{"formula": "β-Si3N4(10-10) with 4.5 NH2/nm² and 4.5 NH/nm²", "case": "band of the umbrella of CH3 bonded to N (6 modes per cell) at the reacting site after the step N-H* + Hf(NMe2)4 → N-Hf(NMe2)3* + HNMe2, lateral cell size 1.3 nm²", "xc": "GGA-PBEsol", "remark": "not checked against measurements; the product may have lower forms", "absolute IR intensity A per cell (E-field perpendicular to the surface) [km/mol]": 1.7}
{"formula": "inward migration of N at the ScSi(010) surface with Sc termination", "case": "cell axes with c < a < b, adsorbed N at 5.2 nm⁻² (3/cell), least-bound atom only, rest left on the surface, inward from its best surface site to its best site in the top 2.15 Å", "xc": "BEEF-vdW + harmonic transition-state theory on rescaled rev-vdW-DF2 geometries and vibrations", "remark": "not checked against measurements; a lower route may have been missed", "decimal logarithm of the rate constant k in reciprocal seconds at 200 °C": 5.4, "decimal logarithm of the rate constant k in reciprocal seconds at 300 °C": 6.7, "decimal logarithm of the rate constant k in reciprocal seconds at 400 °C": 7.6}
{"formula": "near-interface V_O, a-Al2O3 on bixbyite In2O3(001)", "case": "0.0 angstroms inside the Al2O3 (amorphous) from interface 2", "xc": "HISS", "remark": "one site in one model; shallow levels aren't counted; the defect moves or rebonds away from this site; includes a wider rearrangement of the stack; a lower structure may be missing", "energetically favored charge state for a Fermi energy at the top of the bixbyite In2O3 valence band [e]": 2, "ground-state defect charge q for εF at the conduction-band minimum of In2O3 (bixbyite) [e]": 0.00}
{"formula": "In_As close to the HfO2–InAs(001) interface, InAs In-terminated", "case": "5.0 Å into the InAs from interface 2, the lower cation-terminated (001) face of InAs against HfO2, at a site bonded to 4 In", "xc": "HSE", "remark": "one site in one model; one charge is only metastable; includes a wider rearrangement of the stack; its depth differs with its charge; this method missed its lab check", "E(+4/+1) − EV, with EV of InAs [eV]": -0.06, "energy from the +4/+1 defect transition level up to the InAs CBM [eV]": 0.30, "E(+4/+1) − EV, with EV of amorphous HfO2 [eV]": 2.04, "conduction band minimum of amorphous HfO2 minus the (+4/+1) charge transition level [eV]": 3.51}
{"formula": "gas-phase formation of SiHFI2 and SiHF3 from SiH2I2 and SiF4 via ligand exchange", "xc": "r²SCAN-D4//ωB97X-D3(BJ)", "remark": "not checked against measurements", "ΔH‡(298 K) relative to separated reactants on the singlet surface [kJ mol⁻¹]": 162.1}
{"formula": "a free-standing (0001) film of 6 cation layers cut from hexagonal (P-3m1) La2O3", "case": "indexed on a 3.9 × 3.9 × 6.1 Å cell, 2×2 cell, bare, doped with 2 N for O and 1 O vacancy per 53 Å² cell, dopants in the second cation layer", "xc": "r²SCAN+rVV10", "remark": "not checked against measurements", "average number of cations coordinated to N": 4, "average bond length around nitrogen [angstrom]": 2.375, "avg. N partial charge (Bader) [e]": -1.71, "minimum N–N separation [angstrom]": 4.05, "shortest N–V_O distance [angstrom]": 2.31, "average bond vector change in regions remote from the dopants [angstrom]": 0.04}
{"formula": "Ga1 N1", "case": "vacancy–scandium complex (V_Ga–Sc_Ga), charge -1, spin 1, about Cs symmetry, nucleus: Sc with 4 N at 1.97 to 2.16 Å, part of the defect, 4.56 Å from the atom with the most spin", "xc": "HSE", "remark": "transition-metal guests' couplings missed their lab check", "⁴⁵Sc HFC principal component Aii (smallest by absolute value) [MHz]": 0.60, "scandium-45 principal hyperfine parameter of second-largest magnitude [MHz]": -0.95, "largest-magnitude principal ⁴⁵Sc HFCC [MHz]": -1.36, "core-polarization contribution to the ⁴⁵Sc isotropic hyperfine coupling constant [MHz]": -0.16}
{"formula": "amorphous SiO2 with 1.4 × 10¹⁴ free OH groups/cm²", "case": "etch step (*O)2SiF2 + HF(g) → (*O)SiF3 + *OH (HF breaking the Si-O back bond, with a neighbouring group of the surface as the proton's relay; once the site has reacted with 1 HF), at the Si atom initially bonded to two F (1.58, 1.58 Å) and two O (1.59, 1.61 Å), 1.61 Å bond cleaved, 1.45 nm² surface cell", "xc": "r²SCAN+rVV10", "remark": "not checked against measurements; one patch of a glass that a learned potential made; one site of one small amorphous model; the surface is metastable, as it has a lower form", "energy change on adsorption of the intact reactant (negative if bound) [eV]": -0.56}
{"formula": "Ta", "sg": "Im-3m", "case": "Sc migration by the vacancy mechanism, on Ta's site, paired with a vacancy of Ta", "xc": "RPBE on r²SCAN geometries", "remark": "not checked against measurements", "activation energy for migration in three dimensions [eV]": 0.75, "maximum saddle-point energy of the dopant-moving jumps, with the lowest dopant–vacancy pair as zero [eV]": 0.36, "vacancy–solute binding energy, positive for attraction [eV]": 0.54}
{"formula": "cubic diamond (C)", "case": "nitrogen–germanium complex (N_C–Ge_C), global-minimum configuration found for each charge state", "xc": "HSE", "hydrostatic strain-induced shift in formation energy for charge state q = -1 at ΔV/V = -1.5%, with EF at the valence band maximum [meV]": 569, "hydrostatic strain-induced shift in formation energy for charge state q = -1 at ΔV/V = +1.5%, with EF at the valence band maximum [meV]": -558, "formation energy shift for q = -1 at EF = EV under -2% in-plane biaxial strain on (001), energetically preferred orientation [meV]": 659, "formation energy shift for q = -1 at EF = EV under +2% in-plane biaxial strain on (001), energetically preferred orientation [meV]": -1798, "change in defect formation energy at -1% strain under uniaxial stress along [110] for charge state -1, most favorable orientation, Fermi level at the VBM [meV]": 105, "change in defect formation energy at +1% strain under uniaxial stress along [110] for charge state -1, most favorable orientation, Fermi level at the VBM [meV]": -581}
{"formula": "Ge", "case": "cadmium on a lattice site, global-minimum configuration found for each charge state", "xc": "HSE", "remark": "a charge isn't stable at this strain", "charge transition level ε(0/-1) relative to the VBM at +2% biaxial strain in the (001) plane, most favorable defect orientation [eV]": -0.107, "(0/-1) charge transition level above the VBM at -1% strain under uniaxial stress along [110], most favorable defect orientation [eV]": -0.004}
{"formula": "amorphous gallium zinc oxide with an atomic Ga:Zn ratio of 1:2", "case": "Ga atom (bonded to 4 O at 1.80 to 1.88 Å) (the lower in coupling of 2 such), quenched structure 3, no defects", "xc": "LAK on r²SCAN geometries", "remark": "such values missed their lab check; a learned potential made the glass", "gallium-71 quadrupolar coupling C_Q [MHz]": -12.6}
{"formula": "low-density a-InGaZnO4 model with ρ = 4.75 g·cm⁻³", "case": "hydroxyl's H at interstitial H (charge +1)", "xc": "LAK on r²SCAN geometries", "remark": "such values missed their lab check, which had only other elements; a learned potential made the glass; some sites aren't minima in HSE06; some sites include a lasting rearrangement of the glass", "magnitude of the ²H NQCC C_Q, 33-site average [MHz]": 0.254, "smallest absolute ²H quadrupole coupling constant C_Q among 33 sites [MHz]": 0.111, "²H quadrupole coupling e²qQ/h (C_Q), largest magnitude among 33 sites [MHz]": 0.313, "1σ dispersion in the magnitude of C_Q (e²qQ/h) for ²H over 33 sites [MHz]": 0.050}
{"formula": "monoclinic ZrO2", "sg": "P21/c", "case": "Sc on Zr's site next to Si on Zr's site, charge -1, C1 symmetry, local vibrational mode: the 2nd highest of 3", "xc": "PBEsol at r²SCAN's lattice", "remark": "its lab check passed, but had no case like this", "harmonic frequency [cm⁻¹]": 840}
{"formula": "initially bare TiN(100), then modified (added H: 22.4 per nm²)", "case": "recoil ejection of NH3 from the surface, kick along the outward normal to the group NH3 as a whole, which has 1 N-Ti bond to the surface and whose N lies 0.64 Å below the highest atom, 0.71 nm² cell at 0 K", "xc": "PBEsol on r²SCAN geometries", "remark": "not checked against measurements", "unrelaxed removal energy of neutral NH3 (all atoms fixed) [eV]": 1.27}
{"formula": "trigonal YOF", "case": "substitutional arsenic impurity at the oxygen site", "xc": "DD-RSH-CAM", "remark": "a charge may not be stable; this method missed its lab check on levels", "luminescence band width at room temperature for capture of a hole by the defect with charge -1 [eV]": 0.61}
{"formula": "fragmentation of adsorbed SiH2I2 into adsorbed SiHI2 and one hydrogen adatom on the Si-terminated (111) face of C54 TiSi2 precovered with chlorine at an areal density of 10.3 atoms/nm²", "case": "simulation cell of 1.36 nm² in the surface plane", "xc": "RPBE//rev-vdW-DF2", "remark": "the layer has a lower arrangement that the search missed; the surface itself rearranges; counts from the reactant's rearranged layer; may include a further rebuilding of the surface; the barrier may be too low, as DFT didn't follow the whole path", "ETS − E(gas-phase reactant) [eV]": 2.39}
{"formula": "gaseous CrO(OEt)2", "case": "name: diethoxooxochromium", "xc": "ωB97M-V//ωB97X-D3(BJ)", "remark": "not checked against measurements", "adiabatic IP [eV]": 8.33}
{"formula": "gaseous BMe3(OMe2)", "case": "name: (dimethyl ether)trimethylboron", "xc": "CCSD(T)//ωB97X-D3(BJ)", "remark": "not checked against measurements", "vertical ionization potential [eV]": 9.90, "adiabatic IP [eV]": 8.35}
{"formula": "Al3 Ta1", "sg": "I4/mmm, tetragonal", "case": "D0₂₂ structure, (001)[010] shear at a constant hydrostatic pressure of 8 GPa, other stresses relaxed, stress and strain measured from the pressurized state", "xc": "r²SCAN", "remark": "past the first instability in r2SCAN", "change in volume when sheared to 24.5% strain [%]": 4.2, "change in volume when sheared to 28% strain [%]": 5.2, "change in volume when sheared to 31.5% strain [%]": 6.1}
{"formula": "Si(001)-(2×1):Cl surface (termination intact outside the sites involved)", "case": "band of the antisymmetric Si-Cl stretch of Cl bonded to Si (one mode per cell) at the reacting site after the step SiHCl3(g) → SiHCl2* + Cl* (at the two atoms of one dimer (bare Si and bare Si)), lateral cell size 2.4 nm²", "xc": "GGA-PBEsol", "remark": "not checked against measurements; the product may have lower forms; rough, from few k-points", "IR intensity per cell summed over both in-plane directions [km/mol]": 180}
{"formula": "3C-SiC", "sg": "F-43m", "case": "N on C's site next to a vacancy of Si, 3C polytype, charge -1, spin 1, about C3v symmetry, nucleus: Si with 4 C at 1.83 to 1.91 Å, 1.83 Å from the atom with the most spin, mean of 6 alike", "xc": "DD-PBE0 on HSE06 geometries", "remark": "the isotropic part lacks core polarization", "isotropic part of the ²⁹Si hyperfine tensor [MHz]": 10.0, "²⁹Si anisotropic hyperfine parameter b (with A∥ = a + 2b) [MHz]": -0.46}
{"formula": "N2H4 adsorbed on hydroxylated bixbyite In2O3(111), with 3.4 bridging OH per nm²", "case": "coverage 0.56 per nm², intact", "xc": "rev-vdW-DF2//r²SCAN+rVV10", "remark": "not checked against measurements", "adsorption energy (negative if bound) [eV]": -1.27}
{"formula": "baddeleyite-type HfO2", "case": "tantalum–indium complex (Ta_Hf–In_Hf), charge -1, spin 1/2, about C1 symmetry, nucleus: Ta with 7 O at 2.01 to 2.23 Å, part of the defect and with the most spin", "xc": "DD-PBE0 on HSE06 geometries", "remark": "transition-metal guests' couplings missed their lab check; the orbital term is left out, and may be large; the isotropic part lacks core polarization", "dipolar hyperfine coupling constant of ¹⁸¹Ta (T in A∥ = a_iso + 2T) [MHz]": 79.4}
{"formula": "amorphous indium zinc oxide with an atomic In:Zn ratio of 2:1", "case": "Zn atom (bonded to 4 O; 2.36 Å from the defect) at interstitial H (charge +1; as a hydroxyl; nearest metals Zn at 2.4 Å, In at 2.8 Å, In at 2.8 Å, In at 2.9 Å and In at 3.2 Å)", "xc": "r²SCAN", "remark": "such values missed their lab check; a learned potential made the glass", "QCC C_Q for Zn-67 [MHz]": 26.0, "EFG asymmetry parameter η": 0.65}
{"formula": "transition state 2 of the aqueous-phase Ti(OH)3-OTi(OH)3 + HF reaction (Ti–O scission, cluster model of TiO2)", "case": "1 further explicit water, etchant at 1 mol/L, a path on which the metal first binds the new group; at this point: Ti-O breaks", "xc": "B3LYP-D4/C-PCM", "Ti(central)–O(leaving) bond length [angstrom]": 2.840, "imaginary frequency magnitude [cm⁻¹]": 61}
{"formula": "Se at the Cu(111)/TiN(111) coincidence interface with N-terminated TiN", "case": "1 solute per 0.66 nm², 4:3 surface unit cell match, twist angle 30°, TiN strain -2.4% and -2.4%", "xc": "r²SCAN", "remark": "this method missed its lab check; an idealized interface, with no sites tried inside the TiN", "Rice-Wang change in cleavage work per impurity atom (negative when embrittling), impurity left on the Cu side of the cleaved interface [eV]": -2.53, "change in ideal work of separation per area, solute remaining on the Cu surface [J/m²]": -0.61}
{"formula": "EtCpH adsorbed on Ni/Si-terminated NiSi(111) precovered with 1.9 (EtCp) per nm²", "case": "1.54 nm² cell, EtCpH: 1-ethylcyclopentadiene", "xc": "rev-vdW-DF2", "remark": "this method missed its lab check on clean surfaces", "adsorption energy E_ads (negative = bound) [eV]": -1.78}
{"formula": "zinc-blende GaAs", "sg": "F-43m", "case": "Se on As's site next to Si on As's site, in its lowest form at each charge", "xc": "r²SCAN", "minimum principal component of the elastic dipole tensor for q = 0 (positive = expansive) [eV]": 0.8, "P2 (q = 0), elastic dipole tensor eigenvalue with P1 ≤ P2 ≤ P3 (positive for expansion) [eV]": 0.9, "elastic dipole tensor, max. principal value (q = 0, > 0 for expansion) [eV]": 1.2}
{"formula": "the third transition state in the aqueous cleavage of the Si-O bond of SiF3-OGa(OH)2(H2O) (a cluster model of a silicate of Ga) by HF with H3O⁺", "case": "3 further explicit waters, etchant at 1 mol/L, its parts already together, associative path; at this point: Si-O forms and H transfer", "xc": "ωB97M-V/SMD//B3LYP-D4", "Wiberg bond order between the central Si and the leaving O": 0.57, "charge of the central Si in Knizia's intrinsic atomic orbital scheme [e]": 2.06, "IAO-derived partial atomic charge on the O being displaced [e]": -0.80, "Si-O WBO (bond being formed)": 0.06}
{"formula": "interstitial oxygen near the interface between SiO2 and Si(111)", "case": "0.7 Å into Si, measured from interface 2, 2 Si bonds (q = 0), 2 Si bonds (q = -2)", "xc": "HSE", "remark": "one site in one model; one charge is only metastable; its rebonding leaves an atom further out short of a bond; its depth differs with its charge; this method missed its lab check", "(-1/-2) charge transition level above the Si VBM [eV]": 1.38, "CTL (-1/-2) depth below the Si CBM [eV]": -0.26, "E(-1/-2) − EV, with EV of amorphous SiO2 [eV]": 5.02, "conduction band minimum of amorphous SiO2 minus the (-1/-2) charge transition level [eV]": 2.45}
{"formula": "interstitial hydrogen near the interface between GeO2 and Ge(110)", "case": "d = 4.8 Å from interface 2 into a-GeO2, bonding: 1 O (q = +1), 1 O (q = -1)", "xc": "HSE", "remark": "one site in one model; a metastable level; the H stays a proton, with its electrons on the stack's own atoms; its depth differs with its charge; this method missed its lab check", "configuration-coordinate difference ΔQ between the 0 and -1 charge states [amu^½ Å]": 11.5}